When KNa5H4F2 [P-3m1] is calculated with HSE06, the calculated energy gap is 4.8 eV.
We ran optB86b-vdW on NO2Cl (nitryl chloride) [P21] and found that its net magnetization is 0.0 μB per atom.